r²SCAN+rVV10 gives wurtzite GaN with Y on 8.33% of the cation sites ((0001) film at +2% biaxial strain, one quasi-random Ga44Y4N48 cell) a mass per unit volume of 5.855 g cm⁻³, an effective polar phonon frequency perpendicular to c of 507 cm-1 and an effective polar phonon frequency along c of 474 cm-1.
r²SCAN+rVV10 predicts that monoclinic (P21/c) ZrO2 with Y on 6.25% of the cation sites and compensating vacancies on 1.56% of the O sites (clamped to the polar phase's (111) plane at +2% biaxial strain, in its own lowest orientation, one quasi-random Zr30Y2O63 cell) has a mass per unit volume of 5.928 g cm⁻³ and an effective polar phonon wavenumber of 337 cm-1.
r²SCAN+rVV10 predicts that monoclinic (P21/c) ZrO2 with Mg on 3.12% of the cation sites and compensating vacancies on 1.56% of the O sites (clamped to the polar phase's (001) plane at +2% biaxial strain, in its own lowest orientation, one quasi-random Zr31MgO63 cell) has a mass per unit volume of 5.694 g cm⁻³ and an effective polar phonon wavenumber of 350 cm-1.
r²SCAN+rVV10 predicts that P42/nmc tetragonal HfO2, Gd on 6.25% of cation sites, compensating O vacancies on 1.56% of O sites (clamped to the polar phase's (111) plane at 0% biaxial strain, in its own lowest orientation, one quasi-random Hf30Gd2O63 cell) (remark: the tetragonal cell is distorted, and is tetragonal only on average) has a mass per unit volume of 10.369 g cm⁻³ and an effective polar phonon wavenumber of 231 cm-1.
r²SCAN+rVV10 predicts that tetragonal HfO2:Ti (P42/nmc, Ti at 3.12% of cations) (stress-free, one quasi-random Hf31TiO64 cell) has a mass per unit volume of 10.419 g cm⁻³ and an effective polar phonon wavenumber of 152 cm-1.
r²SCAN+rVV10 gives monoclinic HfO2 (P21/c) alloyed with Ce at 6.25% of the metal sites (clamped to the polar phase's (001) plane at +3% biaxial strain, in its own lowest orientation, one quasi-random Hf30Ce2O64 cell) a mass per unit volume of 9.769 g cm⁻³ and an effective polar phonon wavenumber of 329 cm-1.
r²SCAN+rVV10 predicts that wurtzite Al0.67Sc0.33N with 8.33% La on the cation sublattice ((0001) film at 0% biaxial strain, one quasi-random Al28Sc16La4N48 cell) has a mass per unit volume of 3.821 g cm⁻³, an effective polar phonon frequency perpendicular to c of 539 cm-1 and an effective polar phonon frequency along c of 439 cm-1.
r²SCAN+rVV10 gives wurtzite AlN with 33.3% In on the cation sublattice ((0001) film at +2% biaxial strain, one quasi-random Al32In16N48 cell) a mass per unit volume of 4.779 g cm⁻³, an effective polar phonon frequency perpendicular to c of 557 cm-1 and an effective polar phonon frequency along c of 523 cm-1.
r²SCAN+rVV10 predicts that wurtzite AlN with B on 8.33% of the cation sites ((0001) film at -2% biaxial strain, one quasi-random Al44B4N48 cell) has a mass per unit volume of 3.405 g cm⁻³, an effective polar phonon frequency perpendicular to c of 713 cm-1 and an effective polar phonon frequency along c of 639 cm-1.
r²SCAN+rVV10 predicts that monoclinic ZrO2 (P21/c) alloyed with Ge at 6.25% of the metal sites (clamped to the polar phase's (001) plane at +1% biaxial strain, in its own lowest orientation, one quasi-random Zr30Ge2O64 cell) has a mass per unit volume of 5.845 g cm⁻³ and an effective polar phonon wavenumber of 349 cm-1.
r²SCAN+rVV10 gives polar orthorhombic (Pca21) ZrO2 with uncompensated vacancies on 3.12% of the O sites ((001) film at 0% biaxial strain, Zr32O62 cell) a mass per unit volume of 6.011 g cm⁻³ and an effective polar phonon wavenumber of 312 cm-1.
r²SCAN+rVV10 predicts that ZrO2, polar orthorhombic phase (Pca21) ((011) film at +3% biaxial strain) has a mass per unit volume of 5.817 g cm⁻³ and an effective polar phonon wavenumber of 275 cm-1.